formula, case, method, remark, result
amorphous Si28B24N54C8H10 cell representing SiBCN with 8 at.% H, "reaction Si-N + CH3OH → Si-OCH3 + H-N of one molecule with one Si-N bond, single site chosen for a low-energy TS and product: bond length 1.84 Å, Si under attack bound to 4 N, departing N bound to 3 Si with angles of 108° and 129° to that bond", r2SCAN+rVV10, "barely checked against measurements; the glass is a bond-switching model; this glass's gap and easiest reactions may be those of defects; probably about 0.2 eV too low, to judge by coupled cluster on molecules", transition state energy ETS (referenced to the free gas and pristine glass) -0.65 eV; reaction barrier measured from the molecule's most stable state beside the bond 0.43 eV
fluorosilicate glass (SiOF) with 7% F (modelled as Si36F8O68), "reaction Si-O + HBr → Si-Br + H-O of one molecule with one Si-O bond, lowest found in a search over such bonds", r2SCAN on r2SCAN+rVV10 geometries, "barely checked against measurements; the glass is a bond-switching model; probably about 0.2 eV too low, to judge by coupled cluster on molecules", transition state energy ETS (referenced to the free gas and pristine glass) 1.27 eV